Calculated properties

With HSE (33% exact exchange) defect energies in mass action, we obtain for SnS, doped with 10^20.3 cm⁻³ Na, grown at 700 °C with anion share 1 a base-10 logarithm of the hole concentration per cm³ of 20.30, a log10 of the solid solubility limit in atoms/cm³ of 20.22 and a dopant chemical potential relative to saturation of 0.0373 eV.
Calculations on C in Al1Ga35N36 with HSE06 configuration-coordinate curves (equal parabolas), with PBE+U band edges corrected to HSE06 yield an energy barrier for hole capture of 0.228 eV.
With r2SCAN+rVV10, we obtain for BaBeS2 (barium beryllium sulfide) [P21/c] a density of 3.87 g/cm³, a ΔE vs. competing phases of 46 meV per atom and a cohesive energy per atom of 4.86 eV atom⁻¹.
With DFT-r2SCAN, we obtain for InP: InP with 1 Si and 2 H added, and 2 In removed, structure fc014e a ΔE vs. initial structure of -1.66 eV.
With r2SCAN+rVV10, we obtain for a (11-20) slab of Y2CuO2Cl3 [P3m1] a surface energy γ of 0.72 J/m^2.
Calculations on BaCN2 [R-3m] with r2SCAN+rVV10 yield a density of 3.65 g/cm³, a ΔE vs. competing phases of 15 meV per atom and a cohesive energy per atom of 5.83 eV atom⁻¹. When BaCN2 (orthorhombic, Pn21a or Pnma) is measured, the density is 3.11 g/cm³ (single crystal, X-ray density, X-ray diffraction).
With DFT-r2SCAN, we obtain for NaHgPO4 [Cmcm] a bulk elastic modulus of 77 GPa.
Calculations on cubic YOF [F-43m] with DFT-r2SCAN yield a modulus of elasticity in shear of 74 GPa and a modulus of elasticity in tension of 192 GPa.
With DFT-r2SCAN, we obtain for V6O2N [P-31m] a magnetization M of 0.00 μB per atom.
Calculations on Cu2As [P-62m] with DFT-r2SCAN yield a theoretical band-gap energy of 0.00 eV.
Calculations on Tl3SbTeS2 [P212121] with r2SCAN with spin-orbit coupling yield a valence-band-edge spin splitting calculated with r²SCAN of 155 meV, a r²SCAN spin-splitting energy ΔE at the CBM of 80 meV, a linear spin-splitting coefficient at the conduction band minimum (r2SCAN) of 0.90 eV Å, a r2SCAN Rashba fraction of the CBM spin texture of 0.0 % and a single-axis share of the spin texture at the conduction band minimum in r²SCAN of 100 %.
With DFT-HSE06, we obtain for Ra2ZnN2 [I4/mmm] a theoretical Eg^dir of 1.14 eV.
With DFT-PBEsol, we obtain for HfIr3B4 (hafnium iridium boride) [P63/m] a formation energy from the elements of -0.56 eV atom⁻¹.
With r2SCAN+rVV10, we obtain for a (110) slab of cubic antiperovskite La3AlN a surface energy γ of 1.14 J/m^2.
Calculations on Si:Ga ([Ga] = 3×10¹³ cm⁻³, strain ε = +0.3%) with effective-mass theory with HSE06 parameters and dopant level, in ionisation statistics yield a carrier freeze-out point of 58.4 K.
Calculations on Dy5Pd2Al [I4/mcm] with DFT-r2SCAN (remark: 4f moments left out) yield a site magnetic moment (max.) of 0.05 Bohr magnetons, a saturation magnetisation μ_0M_s of 0.04 T and a magnitude of the spin polarisation of the Fermi-level density of states of 0.0 %.
With our DFT code (r2SCAN), we obtain for GaN, doped with 10^16 cm⁻³ Mg, grown at 1300 °C with anion share 1 a Fermi energy at 300 K of 0.250 eV and an acceptor ionization energy of 0.218 eV.
Calculations on UTaO5F [P-1] (orbitals: F O Ta U) with r2SCAN+rVV10 yield a relative O-s weight at the conduction band edge of the isolated layer of 0.0 %, a monolayer CBM O(p) fraction of 1 %, a relative Ta-s weight at the conduction band edge of the isolated layer of 1 %, a Ta d character at the conduction band minimum of the free-standing monolayer of 12 %, a relative U-s weight at the conduction band edge of the isolated layer of 0.0 % and a U d character at the conduction band minimum of the free-standing monolayer of 0.0 %.
With DFT-r2SCAN, we obtain for Zr12P13Se11 [Pmm2] a theoretical band-gap energy of 0.00 eV.
With DFT-r2SCAN, we obtain for CaPd2Si2 [I4/mmm] a magnetization M of 0.00 μB per atom.
Calculations on CuI, doped with 10^18.3 cm⁻³ Li, grown at 225 °C with anion share 0.7 with HSE (33% exact exchange) defect energies in mass action (remark: an upper limit) yield a log₁₀(compensating charge density/cm⁻³) of 12.
With DFT-r2SCAN, we obtain for ErCo4B4 (erbium cobalt boride) [P42/nmc] (remark: 4f moments left out; the magnetic order is undecided) a site magnetic moment (max.) of 0.63 Bohr magnetons, a saturation magnetisation μ_0M_s of 0.00 T, a magnitude of the spin polarisation of the Fermi-level density of states of 0.0 % and an energy of the lowest non-ferromagnetic order relative to the ferromagnetic state of -3 meV per magnetic atom.
Calculations on Ca2Mg2CuP3 (calcium magnesium copper phosphide) [P63/mmc] with DFT-r2SCAN yield a r2SCAN electronic dielectric constant of 8.54.
With DFT-r2SCAN, we obtain for PbSiO3 [Pnma] a density of 6.17 g/cm³, a ΔE vs. competing phases of 25 meV per atom and a cohesive energy per atom of 5.55 eV atom⁻¹. Experiment gives PbSiO3 (P2/c) a density of 6.49 g/cm³ (crystalline).
With VASP (PBE+U), we obtain for Ba–S in Al11Ga25N36 a trap energy ET − EV of 1.142 eV, a temperature of the DLTS peak of 575 K, an EPL of 2.19 eV and a radiative capture coefficient for electrons of 0.699 10⁻¹³ cm³/s.
With our DFT code (PBEsol), we obtain for Si: silicon with 2 C, 1 Ge and 1 H added, and 1 Si removed, in charge state −1, structure e996e9 a ΔE vs. initial structure of -0.40 eV.
Calculations on ZnTe co-doped with 10^17.35 cm⁻³ Li and 10^20.7 cm⁻³ S and grown at 1000 °C with an anion share of 1 with VASP (PBEsol) (remark: in holes, at the solubility limit) yield a log₁₀(doping limit/cm⁻³) of 20.49.
With r2SCAN+rVV10, we obtain for Na3ErCl6 [Fddd] a density of 2.94 g/cm³ and a ΔE vs. competing phases of 9 meV per atom.
With diode avalanche simulation with ionisation coefficients from HSE06-matched PBE bands and PBE phonons, we obtain for a 1.38-micrometre layer of (GeSi)(Si) containing 2 × 10¹⁵ dopant atoms per cubic centimetre a VBR of 40.9 V.
Calculations on SnSe with 10^18.92 sodium dopant atoms per cubic centimetre, synthesized at 450 °C with the anion share set to 1 with VASP (PBEsol with hybrid band edges) (remark: in holes, at the solubility limit) yield a log₁₀(doping limit/cm⁻³) of 19.93.
Calculations on CaAlSi (calcium aluminum silicide) [P63/mmc] (no spin) with DFT-r2SCAN yield a formation energy from the elements of -0.45 eV atom⁻¹.
Calculations on InP subjected to +0.6% strain with C impurities at a density of 4×10¹³ cm⁻³ with VASP (PBEsol) yield a binding energy Eb of 32.4 meV and a root-mean-square radius of 3.09 nm.